hybrid DFT (HSE06) predicts that the (101) face of CdCoOS (No. 129) (10.2 Å film) (remark: doubtful) has a calculated band gap of 1.82 eV.

r²SCAN+rVV10 predicts that RuFeIrSi (No. 216) has a calculated band gap of 0.00 eV.